First-principles data

| Formula | System | Theory | Remark | Optical charge-transition level from charge +1 to 0, relative to the 4H-SiC VBM [eV] | E_rel (q: +1 → 0, after the vertical transition) [eV] | Mass-weighted atomic displacement on charge capture or emission, ΔQ (+1/0) [amu^½ Å] |
|---|---|---|---|---|---|---|
| an O vacancy near the interface of nitrided SiO2 on the polar faces of 4H-SiC | 2.3 Å into the amorphous SiO2 from interface 2, the C face, (000-1), of 4H-SiC against nitrided SiO2, at a site bonded to 2 Si | HSE06 hybrid DFT | one site in one model; a metastable level; this method missed its lab check; includes rebonding | 3.71 | 3.07 | 11.0 |